First-principles data

- BaPdO3 [P63mc, No. 186]: DFT-HSE06 mean electron mass 1.45 m_e